First-principles data

| formula | symmetry | case | method | remark | result |
|---|---|---|---|---|---|
| ordered InP0.2As0.8 | #44 | - | PBEsol | - | elastic Debye temperature 247.2 K |
| NaBaP | #216 | - | PET-OMAD-S (machine-learned potential) | - | longitudinal speed of sound in a polycrystal 3.206 km/s; transverse speed of sound in a polycrystal 1.237 km/s; elastic Debye temperature 131.8 K |
| In3Al2As3Sb2 | #44 | - | PBEsol | - | formation energy -0.18 eV/atom |
| WAl8 | #139 | (001) in-plane biaxial strain of -1% | PBEsol | - | volume 15.5 Å³/atom |
| Nb3Co8Pt | #156 | 12 GPa | PBEsol | doubtful: the average over energy may be far from the value at the Fermi level itself, and can even change the other way | density of states within about 0.4 eV of the Fermi level 1.248 states/eV per atom; spin polarisation near the Fermi level -4.91 % |
| Ga6P4SbAs | C222 | - | HSE06 | - | volume 22.1 Å³/atom |
| ordered PtGe0.5Si0.5 | #129 | - | r²SCAN | - | density 13.35 g/cm³; mean distance to the nearest neighbour 2.452 Å; lattice constant a 3.490 Å; lattice constant c 10.02 Å; mean distance from the Pt site to its 10 nearest neighbours 2.748 Å |
| BiInTeSe | #160 | - | PBEsol+SOC | - | computed band gap 0.00 eV |
| Mg3Hg2S4Se | I-4m2 | - | LDA | - | hole mass (harmonic mean over directions) 0.455 m_e |
| wurtzite-derived Zn2PN3 | - | (001) in-plane biaxial strain of +1% | DSH | - | computed smallest direct gap 5.400 eV |
| BaAs2F8 | #12 | - | vdW-DF-cx | - | volume 15.1 Å³/atom |
| NaLuO2 | #141 | - | HSE06 | - | computed band gap 5.74 eV |
| NiAgCu5 | #160 | - | PET-OMat-S (machine-learned potential) | - | formation energy 0.09 eV/atom |
| W5Ge3 | #140 | shear strain of +3% between the [100] and [001] directions | PBEsol | - | density of states within about 0.4 eV of the Fermi level 0.615 states/eV per atom; energy relative to the unstrained cell 3.339 meV/atom; shear stress 2.383 GPa |
| NiCo3B2 | #42 | - | PBEsol+DMFT | - | largest lasting moment of a d shell in the paramagnet 0.465 μB; largest instantaneous moment of a d shell 1.491 μB; mass enhancement of the quasiparticles 1.735 |
| K5AgO2Po | #123 | - | PBEsol | - | hole mass (harmonic mean over directions) 1.457 m_e; shear modulus (Hill average) 10.79 GPa; Young's modulus (Hill average) 27.98 GPa; elastic constant C11 41.47 GPa; elastic constant C12 8.91 GPa |
| Fe7Co | R-3m | - | SevenNet-0 (machine-learned potential) | - | shear modulus (Hill average) 43.27 GPa; Young's modulus (Hill average) 112.3 GPa; elastic constant C11 205.7 GPa; elastic constant C12 62.05 GPa; elastic constant C13 25.77 GPa; elastic constant C33 198.4 GPa |
| FeCoPd4Ni10 | C2/m | -0.5% uniaxial strain along [010] | r²SCAN | - | density of states within about 0.4 eV of the Fermi level 0.976 states/eV per atom; spin polarisation near the Fermi level -66.69 %; largest spin moment on one atom 3.115 μB; energy relative to the unstrained cell 0.176 meV/atom; uniaxial stress, positive in tension -0.995 GPa |
| Ga2O6BrCl | R3m | - | HSE06 | - | volume 18.4 Å³/atom |
| Ge3Si4C3 | #8 | - | GFN1-xTB (tight binding) | - | volume 15.5 Å³/atom |
| Na4Cu2I5Cl | C2/m | - | HSE06 | - | computed smallest direct gap 3.254 eV; hole mass (harmonic mean over directions) 0.833 m_e |
| ordered VS0.8Se1.2 | #156 | uniaxially strained by -3.6% along [1-100] | rev-vdW-DF2 | - | density of states within about 0.4 eV of the Fermi level 0.652 states/eV per atom; energy relative to the unstrained cell 11.31 meV/atom; uniaxial stress, positive in tension -5.494 GPa |
| SrAgGa3 | #107 | - | PBEsol+SOC | - | computed band gap 0.00 eV |
| PbNb6O16 | #38 | - | HSE06 | - | density 5.725 g/cm³; mean distance to the nearest neighbour 1.947 Å; lattice constant a 3.837 Å; lattice constant b 10.38 Å; lattice constant c 14.87 Å; mean distance from the Pb site to its 9 nearest neighbours 2.679 Å |